Computed values

[HSE06 on r²SCAN+rVV10 geometries] Y/Mo co-doped orthorhombic Pbcn HfO₂ with 6.25% Y and 3.12% Mo on the cation sites, zero pressure, one Hf₂₉Y₂MoO₆₄ SQS (remark: not checked against measurements): relative energy (polar Pca2_1 phase = 0) = -5.3 meV per formula unit
[DFT-LDA] Pbca HfO₂ doped with 6.25% La on the cation sublattice, with 1.56% charge-compensating plus 3.12% uncompensated vacancies on the O sublattice, zero pressure, one Hf₃₀La₂O₆₁ SQS (remark: not checked against measurements): relative energy (polar Pca2_1 phase = 0) = -15.0 meV per formula unit
[GGA-PBEsol] tetragonal (P42/nmc) ZrO2 with Tb on 6.25% of the cation sites and compensating vacancies on 1.56% of the O sites, stress-free, one quasi-random Zr30Tb2O63 cell (remark: the same calculation in r2SCAN+rVV10 missed its lab check): relative energy (polar Pca2_1 phase = 0) = -2.4 meV per formula unit
[r²SCAN+rVV10] antipolar orthorhombic (Pbca) Hf0.5Zr0.5O2 with Sr on 6.25% of the cation sites and W on 6.25% of the cation sites, stress-free, one quasi-random Hf14Zr14Sr2W2O64 cell (remark: not checked against measurements): relative energy (polar Pca2_1 phase = 0) = -15.1 meV per formula unit
[HSE06 on r²SCAN+rVV10 geometries] P42/nmc tetragonal Hf₀.₂₅Zr₀.₇₅O₂, Gd on 6.25% of cation sites, compensating O vacancies on 1.56% of O sites, zero pressure, one Zr₂₃Hf₇Gd₂O₆₃ SQS (remark: the same calculation in r2SCAN+rVV10 missed its lab check): relative energy (polar Pca2_1 phase = 0) = 10.7 meV per formula unit
[DFT-LDA] antipolar orthorhombic (Pbca) ZrO2 with Ge on 3.12% of the cation sites and Ti on 3.12% of the cation sites, stress-free, one quasi-random Zr30GeTiO64 cell (remark: not checked against measurements): relative energy (polar Pca2_1 phase = 0) = -4.0 meV per formula unit
[GGA-PBEsol] aluminum and tungsten co-doped Hf₀.₅Zr₀.₅O₂, monoclinic P21/c polymorph, 6.25% and 3.12% of cation sites respectively, zero pressure, one Zr₁₅Hf₁₄Al₂WO₆₄ SQS (remark: not checked against measurements): relative energy (polar Pca2_1 phase = 0) = -49.8 meV per formula unit
[HSE06 on r²SCAN+rVV10 geometries] nonpolar orthorhombic Pbcn HfO₂ co-doped with 12.5% Gd on the cation sublattice and 6.25% F on the anion sublattice, zero pressure, one Hf₂₈Gd₄O₆₀F₄ SQS (remark: not checked against measurements): relative energy (polar Pca2_1 phase = 0) = 19.2 meV per formula unit
[r²SCAN+rVV10] tetragonal (P42/nmc) HfO₂ co-doped with La on 12.5% and Si on 6.25% of the cation sites, with compensating vacancies on 3.12% of the O sites, zero pressure, one Hf₂₆La₄Si₂O₆₂ SQS (remark: this method missed its lab check; the tetragonal cell is distorted, and is tetragonal only on average): relative energy (polar Pca2_1 phase = 0) = -46.6 meV per formula unit
[HSE06 on r²SCAN+rVV10 geometries] P42/nmc tetragonal HfO₂, Ho on 6.25% of cation sites, compensating O vacancies on 1.56% of O sites, zero pressure, one Hf₃₀Ho₂O₆₃ SQS (remark: the same calculation in r2SCAN+rVV10 missed its lab check): relative energy (polar Pca2_1 phase = 0) = 39.0 meV per formula unit
[r²SCAN] antipolar orthorhombic (Pbca) Hf₀.₇₅Zr₀.₂₅O₂ doped with 6.25 cat.% Ga, charge-compensated by oxygen vacancies on 1.56% of the O sites, zero pressure, one Hf₂₃Zr₇Ga₂O₆₃ SQS (remark: not checked against measurements): relative energy (polar Pca2_1 phase = 0) = -1.9 meV per formula unit
[HSE06 on r²SCAN+rVV10 geometries] antipolar orthorhombic (Pbca) ZrO₂ doped with 12.5 cat.% Tm, charge-compensated by oxygen vacancies on 3.12% of the O sites, zero pressure, one Zr₂₈Tm₄O₆₂ SQS (remark: not checked against measurements): relative energy (polar Pca2_1 phase = 0) = -7.0 meV per formula unit
[r²SCAN+rVV10] antipolar orthorhombic (Pbca) HfO2 with S on 3.12% of the anion sites, Hf₃₂O₆₂S₂ supercell, zero stress (remark: not checked against measurements): relative energy (polar Pca2_1 phase = 0) = -25.7 meV per formula unit
[DFT-LDA] tetragonal (P42/nmc) HfO2 with Pr on 12.5% of the cation sites and compensating vacancies on 3.12% of the O sites, stress-free, one quasi-random Hf28Pr4O62 cell (remark: the same calculation in r2SCAN+rVV10 missed its lab check; the polar phase is strongly distorted; the tetragonal cell is distorted, and is tetragonal only on average): relative energy (polar Pca2_1 phase = 0) = -21.0 meV per formula unit
[HSE06 on r²SCAN+rVV10 geometries] lanthanum and vanadium co-doped HfO₂, monoclinic P21/c polymorph, 3.12% and 3.12% of cation sites respectively, zero pressure, one Hf₃₀LaVO₆₄ SQS (remark: not checked against measurements): relative energy (polar Pca2_1 phase = 0) = -48.1 meV per formula unit
[r²SCAN+rVV10] antipolar orthorhombic (Pbca) Hf₀.₇₅Zr₀.₂₅O₂ doped with 6.25 cat.% Sr, charge-compensated by oxygen vacancies on 3.12% of the O sites, zero pressure, one Hf₂₃Zr₇Sr₂O₆₂ SQS (remark: not checked against measurements): relative energy (polar Pca2_1 phase = 0) = -27.8 meV per formula unit
[r²SCAN+rVV10] nonpolar orthorhombic Pbcn polymorph of Hf₀.₇₅Zr₀.₂₅O₂ at an Mg cation fraction of 6.25% and a compensating O-vacancy site fraction of 3.12%, zero pressure, one Hf₂₃Zr₇Mg₂O₆₂ SQS (remark: not checked against measurements): relative energy (polar Pca2_1 phase = 0) = 100.0 meV per formula unit
[r²SCAN+rVV10] tetragonal HfO₂:Sc,Mo (P42/nmc, 6.25% Sc and 3.12% Mo relative to all cations), zero pressure, one Hf₂₉Sc₂MoO₆₄ SQS (remark: this method missed its lab check): relative energy (polar Pca2_1 phase = 0) = 59.8 meV per formula unit
[HSE06 on r²SCAN+rVV10 geometries] monoclinic (P21/c) Hf0.5Zr0.5O2 with Cr on 12.5% of the cation sites and compensating vacancies on 3.12% of the O sites, stress-free, one quasi-random Hf14Zr14Cr4O62 cell (remark: not checked against measurements): relative energy (polar Pca2_1 phase = 0) = -66.1 meV per formula unit
[DFT-LDA] strontium and niobium co-doped ZrO₂, monoclinic P21/c polymorph, 3.12% and 6.25% of cation sites respectively, zero pressure, one Zr₂₉Nb₂SrO₆₄ SQS (remark: not checked against measurements): relative energy (polar Pca2_1 phase = 0) = -33.9 meV per formula unit
[HSE06 on r²SCAN+rVV10 geometries] antipolar Pbca-Hf₀.₅Zr₀.₅O₂ with 12.5% of the host cations replaced by lanthanum and 6.25% by tungsten, zero pressure, one Hf₁₃Zr₁₃La₄W₂O₆₄ SQS (remark: not checked against measurements): relative energy (polar Pca2_1 phase = 0) = 10.7 meV per formula unit
[GGA-PBEsol] orthorhombic antipolar Hf₀.₇₅Zr₀.₂₅O₂ (space group No. 61, Pbca) containing silicon on 3.12% of its cation sites, zero pressure, one Hf₂₃Zr₈SiO₆₄ SQS (remark: not checked against measurements): relative energy (polar Pca2_1 phase = 0) = -3.4 meV per formula unit
[DFT-LDA] Tm-doped m-HfO₂ (P21/c), 12.5 cat% Tm, with 3.12% compensating O vacancies, zero pressure, one Hf₂₈Tm₄O₆₂ SQS (remark: not checked against measurements): relative energy (polar Pca2_1 phase = 0) = -23.4 meV per formula unit
[GGA-PBEsol] scandium and molybdenum co-doped ZrO₂, monoclinic P21/c polymorph, 12.5% and 6.25% of cation sites respectively, zero pressure, one Zr₂₆Sc₄Mo₂O₆₄ SQS (remark: not checked against measurements): relative energy (polar Pca2_1 phase = 0) = -55.1 meV per formula unit
[GGA-PBEsol] antipolar orthorhombic (Pbca) HfO₂ doped with 6.25 cat.% Li, charge-compensated by oxygen vacancies on 4.69% of the O sites, zero pressure, one Hf₃₀Li₂O₆₁ SQS (remark: not checked against measurements): relative energy (polar Pca2_1 phase = 0) = -7.7 meV per formula unit
[r²SCAN] antipolar orthorhombic (Pbca) HfO₂ doped with 12.5 cat.% Ho, charge-compensated by oxygen vacancies on 3.12% of the O sites, zero pressure, one Hf₂₈Ho₄O₆₂ SQS (remark: not checked against measurements): relative energy (polar Pca2_1 phase = 0) = -3.0 meV per formula unit
[DFT-LDA] antipolar orthorhombic (Pbca) Hf₀.₅Zr₀.₅O₂ doped with 12.5 cat.% Eu, charge-compensated by oxygen vacancies on 3.12% of the O sites, zero pressure, one Hf₁₄Zr₁₄Eu₄O₆₂ SQS (remark: not checked against measurements): relative energy (polar Pca2_1 phase = 0) = -1.0 meV per formula unit
[GGA-PBEsol] monoclinic (P21/c) ZrO₂ with Y on 3.12% and Gd on 3.12% of cation sites and compensating vacancies on 1.56% of O sites, zero pressure, one Zr₃₀YGdO₆₃ SQS (remark: not checked against measurements): relative energy (polar Pca2_1 phase = 0) = -41.4 meV per formula unit
[GGA-PBEsol] cation-anion co-doped m-Hf₀.₅Zr₀.₅O₂ (P21/c), Sc on 6.25% of cation sites, Cl on 3.12% of anion sites, zero pressure, one Hf₁₅Zr₁₅Sc₂O₆₂Cl₂ SQS (remark: not checked against measurements): relative energy (polar Pca2_1 phase = 0) = -59.4 meV per formula unit
[DFT-LDA] antipolar Pbca-Hf₀.₅Zr₀.₅O₂ with 6.25% of the host cations replaced by magnesium and 12.5% by tantalum, zero pressure, one Hf₁₃Zr₁₃Ta₄Mg₂O₆₄ SQS (remark: not checked against measurements): relative energy (polar Pca2_1 phase = 0) = -11.6 meV per formula unit
[r²SCAN+rVV10] non-polar orthorhombic (Pbcn) Hf0.5Zr0.5O2 with Ta on 12.5% of the cation sites and N on 6.25% of the anion sites, stress-free, one quasi-random Hf14Zr14Ta4O60N4 cell (remark: not checked against measurements): relative energy (polar Pca2_1 phase = 0) = 70.8 meV per formula unit
[GGA-PBEsol] tetragonal HfO₂:Si,Ce (P42/nmc, 6.25% Si and 6.25% Ce relative to all cations), zero pressure, one Hf₂₈Si₂Ce₂O₆₄ SQS (remark: the same calculation in r2SCAN+rVV10 missed its lab check; the tetragonal cell is distorted, and is tetragonal only on average): relative energy (polar Pca2_1 phase = 0) = -48.9 meV per formula unit